DFT results

antifluorite Li2S [Fm-3m]
functional: PBEsol+D3(BJ)
Poisson's ratio (Hill average): 0.199
longitudinal speed of sound in a polycrystal: 7.368 km/s
transverse speed of sound in a polycrystal: 4.516 km/s
elastic Debye temperature: 608.0 K

KBa₂O₆Br [Fm-3m, #225]
functional: DFT (PBEsol)
Poisson's ratio (Hill average): 0.306
longitudinal speed of sound in a polycrystal: 5.036 km/s
transverse speed of sound in a polycrystal: 2.663 km/s
elastic Debye temperature: 360.9 K

SrGeS₃ [Pm-3m, #221]
functional: DFT (PBEsol)
Poisson's ratio (Hill average): 0.299
longitudinal speed of sound in a polycrystal: 5.280 km/s
transverse speed of sound in a polycrystal: 2.828 km/s
elastic Debye temperature: 338.8 K

MoCr4Zn [F-43m]
functional: DFT (PBEsol)
Poisson's ratio (Hill average): 0.306
longitudinal speed of sound in a polycrystal: 6.790 km/s
transverse speed of sound in a polycrystal: 3.591 km/s
elastic Debye temperature: 516.8 K

CrIr [P4/mmm]
functional: r2SCAN meta-GGA
Poisson's ratio (Hill average): 0.261
longitudinal speed of sound in a polycrystal: 6.130 km/s
transverse speed of sound in a polycrystal: 3.488 km/s
elastic Debye temperature: 492.4 K

Cr₃Au [Pm-3n, #223]
functional: WC
Poisson's ratio (Hill average): 0.483
longitudinal speed of sound in a polycrystal: 4.910 km/s
transverse speed of sound in a polycrystal: 0.897 km/s
elastic Debye temperature: 130.6 K

KBaP [F-43m]
functional: DFT-LDA
Poisson's ratio (Hill average): 0.309
longitudinal speed of sound in a polycrystal: 3.703 km/s
transverse speed of sound in a polycrystal: 1.948 km/s
elastic Debye temperature: 199.5 K

PtBiS [P213]
functional: DFT (PBEsol)
Poisson's ratio (Hill average): 0.351
longitudinal speed of sound in a polycrystal: 3.730 km/s
transverse speed of sound in a polycrystal: 1.786 km/s
elastic Debye temperature: 217.7 K

TaRuCoNi [Pmmm]
functional: DFT (PBEsol)
Poisson's ratio (Hill average): 0.291
longitudinal speed of sound in a polycrystal: 5.784 km/s
transverse speed of sound in a polycrystal: 3.142 km/s
elastic Debye temperature: 447.9 K

LiMgPtAs [F-43m, #216]
functional: r2SCAN meta-GGA
Poisson's ratio (Hill average): 0.381

NpO2 [Fm-3m]
functional: DFT (PBEsol)
Poisson's ratio (Hill average): 0.316
longitudinal speed of sound in a polycrystal: 5.389 km/s
transverse speed of sound in a polycrystal: 2.793 km/s
elastic Debye temperature: 400.5 K

antifluorite Rb₂O [Fm-3m, #225]
functional: DFT-LDA
Poisson's ratio (Hill average): 0.341
longitudinal speed of sound in a polycrystal: 3.372 km/s
transverse speed of sound in a polycrystal: 1.656 km/s
elastic Debye temperature: 192.7 K

K₂TaBr₆ [Fm-3m, #225]
functional: DFT (PBEsol)
Poisson's ratio (Hill average): 0.288
longitudinal speed of sound in a polycrystal: 2.370 km/s
transverse speed of sound in a polycrystal: 1.292 km/s
elastic Debye temperature: 137.1 K

Nb [Fd-3m, #227]
functional: BLYP
Poisson's ratio (Hill average): 0.394
longitudinal speed of sound in a polycrystal: 5.099 km/s
transverse speed of sound in a polycrystal: 2.137 km/s
elastic Debye temperature: 266.6 K
measured: Nb (Im-3m): longitudinal speed of sound 4.92 km/s (polycrystal, 293 K), transverse speed of sound 2.1 km/s (polycrystal, 293 K); Nb (bcc, Im-3m): Debye temperature 275 K (calorimetric, approximate); Nb (cubic, Im-3m): Poisson's ratio 0.3951 (298 K)

SnNi₃S₄ [P-43m, #215]
functional: GAM
Poisson's ratio (Hill average): 0.285
longitudinal speed of sound in a polycrystal: 3.503 km/s
transverse speed of sound in a polycrystal: 1.921 km/s
elastic Debye temperature: 238.9 K

Ba₄Co [Pm-3m, #221]
functional: DFT-LDA
Poisson's ratio (Hill average): 0.353
longitudinal speed of sound in a polycrystal: 2.533 km/s
transverse speed of sound in a polycrystal: 1.206 km/s
elastic Debye temperature: 120.3 K

Lu2Ni2O7 [Fd-3m]
functional: HSE06 hybrid DFT
remark: doubtful: two programs disagree under PBEsol
Poisson's ratio (Hill average): 0.251
longitudinal speed of sound in a polycrystal: 6.861 km/s